Compound, System, Method, Remark, Work function change upon coating [eV]
bare (111)-oriented iridium surface, "ordered monolayer of the alkyne C20H38 (R-C≡CH → RCC* + ½ H2, R = octadecyl), 5.24 molecules per nm², 1 per cell", r²SCAN+rVV10 on rev-vdW-DF2 geometries, this kind of calculation missed its lab check; such changes were mostly too negative, -2.68